Simulation summary

crystal & system & functional & remark & result \\
\hline
amorphous Si3N4 with 4.3 NH2 and 4.3 NH per nm² & reaction [C8H17O3P]H* + Hf(NMe2)4 → [C8H17O3P]Hf(NMe2)3* + HNMe2 (Hf(NMe2)4 = tetrakis(dimethylamido)hafnium) at a full inhibitor layer of octylphosphonic acid (bound by OctPO3H2 + NH2* → PC8H18O3* + NH3; 4.3 per nm²), 1.16 nm² cell, gas at 10 Pa & transition-state theory on ωB97M-V//r2SCAN+rVV10 & not checked against measurements; from a constrained structure, not a true saddle; its edge-sharing tetrahedra may be unusually reactive; one patch of a glass that a learned potential made; the slab has a lower form; with estimated vibrations & Arrhenius activation energy of the reaction from the adsorbed state at 250 °C 3.51 eV; common logarithm of the forward reaction rate coefficient (per second, from the adsorbed state) at 250 °C -25.3; log10 of the reaction probability at 250 °C -38.5 \\
amorphous HfO2 with 6.7 OH/nm² & reaction O-H* + Hf(NMe2)4 → O-Hf(NMe2)3* + HNMe2 (Hf(NMe2)4 = tetrakis(dimethylamido)hafnium) at a full inhibitor layer of butanoic acid (bound by nPrCOOH + OH* → C4H7O2* + H2O; 5.0 per nm²), less one molecule per cell,, simulation cell cross-section 1.19 nm² & HSE06-D3(BJ)//r2SCAN+rVV10 & not checked against measurements; a surface atom is drawn up, over an unknown barrier; one patch of a glass that a learned potential made & ΔEr for forming the adsorbed products from the non-interacting reactants -0.57 eV; ΔE, separated reactants → separated products -0.25 eV \\
amorphous TiO2 with 4.1 OH per nm², carrying the product of O-H* + Ru(chd)(CO)3 → O-Ru(CO)3(chd·H)* & reaction Ru(CO)3(chd·H)* + H2 → Ru(CO)2(chd·H)(H2)* + CO, 1.46 nm² cell, gas at 10 Pa & transition-state theory on HSE06-D3(BJ)//r2SCAN+rVV10 & not checked against measurements; a lower path may exist; one patch of a glass that a learned potential made; the ligand could probably leave far faster unaided; with estimated vibrations & common logarithm of the forward reaction rate coefficient (per second, from the adsorbed state) at 250 °C -1.1 \\
bare Mo(110) slab & reaction C7H15F3NSi* → CH2* + C6H13F3NSi* at a full inhibitor layer of (dimethylamino)dimethyl(3,3,3-trifluoropropyl)silane (bound by SiMe2(C2H4CF3)(NMe2) → SiC7H15NF3* + ½ H2; 2.0 per nm²), simulation cell cross-section 1.54 nm² & transition-state theory on optB88-vdW//r2SCAN+rVV10 & r2SCAN+rVV10 missed its lab check on layers' densities and losses; the products may lie far above their lowest places; the reference surface relaxed to a lower form; with estimated vibrations & log10(k_rev/s⁻¹) at 250 °C 8.0 \\
bare Co(0001) slab & reaction CoCp(CO)2 → Co(CO)2* + C5H5* (CoCp(CO)2 = dicarbonyl(cyclopentadienyl)cobalt) at a full inhibitor layer of butanethiol (bound by BuSH → C4H9S* + ½ H2; 6.1 per nm²), 1.47 nm² periodic slab, gas held at 10 Pa & transition-state theory on rev-vdW-DF2//r2SCAN+rVV10 & not checked against measurements; from a constrained structure, not a true saddle; the final products' energy is unknown; the inhibitors move aside, over an unknown barrier; the top may be a constrained point on the way into the layer; with estimated vibrations & log10(r_net / s⁻¹) per site at 150 °C, competing reactions neglected -48.2; log10(r_net / s⁻¹) per site at 250 °C, competing reactions neglected -39.2; log10(r_net / s⁻¹) per site at 350 °C, competing reactions neglected -33.1 \\
Si(100)-(2×1), with one H on each dimer atom, carrying the product of Si-H* + RuCp2 → Si-Ru(C5H5)* + CpH & H2 adsorbed, simulation cell cross-section 1.18 nm² & HSE06-D3(BJ)//r2SCAN+rVV10 & not checked against measurements & E_ads of the molecule (negative = bound) -0.06 eV \\
amorphous SiO2 with 4.1 OH/nm² & reaction RuCpEt(CO)2 → Ru(C5H5)Et(CO)* + CO (RuCpEt(CO)2 = dicarbonyl(cyclopentadienyl)(ethyl)ruthenium) at a full inhibitor layer of bis(dimethylamino)dimethylsilane (bound by SiMe2(NMe2)2 + H* → SiC4H12N* + C2H7N; 2.1 per nm²), less one molecule per cell,, simulation cell cross-section 1.45 nm² & optB88-vdW//r2SCAN+rVV10 & not checked against measurements; a product has no bond to the surface, and might desorb; one patch of a glass that a learned potential made; the reference layer relaxed to a lower form; the slab has a lower form & ΔEr for forming the adsorbed products from the non-interacting reactants 1.13 eV; ΔE, separated reactants → separated products 1.65 eV \\
bare Cu(100) & reaction Hf(NMe2)4 → C8H23HfN4* + H* (by C-H scission; Hf(NMe2)4 = tetrakis(dimethylamido)hafnium) at a full inhibitor layer of aniline (bound by aniline → C6H6N* + ½ H2; 3.9 per nm²), less one molecule per cell,, 1.01 nm² cell, gas at 10 Pa & transition-state theory on optB88-vdW//r2SCAN+rVV10 & not checked against measurements; a product has no bond to the surface, and might desorb; assumes that the H is carried off; from a constrained structure, not a true saddle; the inhibitors move aside, over an unknown barrier; with estimated vibrations & log10(r_net / s⁻¹) per site at 150 °C, competing reactions neglected -6.0; log10(r_net / s⁻¹) per site at 250 °C, competing reactions neglected -5.8; log10(r_net / s⁻¹) per site at 350 °C, competing reactions neglected -5.7 \\
TiN(111), with a full layer of O in the places of the next N, and H on one O in three, carrying the product of O-H* + CoCp(CO)2 → O-Co(CO)2* + CpH & H2 adsorbed, 0.93 nm² periodic slab, gas held at 10 Pa & transition-state theory on r2SCAN+rVV10 & not checked against measurements; includes a rearrangement of the surface; the precursor's own reaction is doubtful & log10(θ) at adsorption-desorption equilibrium for the intact molecule, 250 °C, reactions ignored -9.0 \\
bare CoSi2(111), ending in a Si-Co-Si trilayer & reaction [C6H6N]* + MoCl5 → Cl* + [C6H6N]MoCl4 at a full inhibitor layer of aniline (bound by aniline → C6H6N* + H*; 3.6 per nm²), 1.10 nm² cell, gas at 10 Pa & transition-state theory on optB88-vdW//r2SCAN+rVV10 & not checked against measurements; an unconfirmed saddle; the adsorbed precursor is ionized, so this holds only at about one per cell; with estimated vibrations & common logarithm of the forward reaction rate coefficient (per second, from the adsorbed state) at 400 °C -2.3 \\
disordered RuO2 layer on Ru(0001), with 3.8 OH per nm² (a model of ruthenium's native oxide) & reaction Mo(NtBu)2(NMe2)2 → C12H29MoN4* + H* (by C-H scission; Mo(NtBu)2(NMe2)2 = bis(tert-butylimido)bis(dimethylamido)molybdenum), simulation cell cross-section 1.57 nm² & rev-vdW-DF2//r2SCAN+rVV10 & r2SCAN+rVV10 missed its lab check on barriers; its electronic state is in doubt; one patch of a glass that a learned potential made & ETS relative to the separated reactants -1.64 eV \\
bare Ru(0001) slab & reaction [C5H14NSi]* + Cu(hfac)2 → hfac* + [C5H14NSi]Cu(hfac)* (Cu(hfac)2 = bis(hexafluoroacetylacetonato)copper) at a full inhibitor layer of (dimethylamino)trimethylsilane (bound by SiMe3(NMe2) → SiC5H14N* + ½ H2; 1.9 per nm²), simulation cell cross-section 1.57 nm² & r2SCAN+rVV10 & not checked against measurements & ΔEr for forming the adsorbed products from the non-interacting reactants -1.51 eV \\
bare W(110) & reaction C4H9S* + NH3 → BuSH + NH2* at a full inhibitor layer of butanethiol (bound by BuSH → C4H9S* + ½ H2; 6.1 per nm²), 1.48 nm² cell, gas at 10 Pa & transition-state theory on rev-vdW-DF2//r2SCAN+rVV10 & r2SCAN+rVV10 missed its lab check on layers' densities and losses; includes a rearrangement of the surface; the loss may only thin the layer & log10(r_net / s⁻¹) per site at 150 °C, competing reactions neglected -13.3; log10(r_net / s⁻¹) per site at 250 °C, competing reactions neglected -10.6; log10(r_net / s⁻¹) per site at 350 °C, competing reactions neglected -8.8; log10(r_net / s⁻¹) per site at 450 °C, competing reactions neglected -7.4 \\
m-ZrO2(-111) hydroxylated with 4.5 bridging OH nm⁻² & tetrakis(dimethylamido)zirconium adsorbed on a full inhibitor layer of butanethiol (bound by BuSH + OH* → C4H9S* + H2O; 3.0 per nm²), 1.33 nm² periodic slab, gas held at 10 Pa & transition-state theory on optB88-vdW//r2SCAN+rVV10 & not checked against measurements; with estimated vibrations & log10(θ) at adsorption-desorption equilibrium for the intact molecule, 250 °C, reactions ignored -11.6 \\
bare Mo(110) versus α-cristobalite SiO2(101) with 4.9 Si-H per nm² & initial uptake of Mo(CO)6 with no inhibitor, 10 Pa precursor partial pressure & transition-state theory on optB88-vdW//r2SCAN+rVV10 (no better than guessing on published processes) & r2SCAN+rVV10 missed its lab check on sticking probabilities; first steps on ideal surfaces, not a film's selectivity; this approach missed its lab check on selectivity; uptake on H-terminated cristobalite may be too low; uptake on Mo(110) may be too high & log10 of the uptake rate on Mo(110) over that on H-terminated cristobalite (150 °C) 16.4; log10 of the uptake rate on Mo(110) over that on H-terminated cristobalite (250 °C) 13.8; log10 of the uptake rate on Mo(110) over that on H-terminated cristobalite (350 °C) 12.1 \\
amorphous Al2O3 with 7.2 OH/nm² & reaction O-H* + MoO2(acac)2 → O-MoO2(acac)* + Hacac (MoO2(acac)2 = bis(acetylacetonato)dioxomolybdenum) at a full inhibitor layer of acetylacetone (enol) (bound by Hacac + OH* → C5H7O2* + H2O; 3.6 per nm²), 1.11 nm² periodic slab, gas held at 10 Pa & transition-state theory on optB88-vdW//r2SCAN+rVV10 & not checked against measurements; one patch of a glass that a learned potential made; the slab has a lower form; with estimated vibrations & log10(k_rev/s⁻¹) at 250 °C -5.4; log10 of the reaction probability at 250 °C -22.1 \\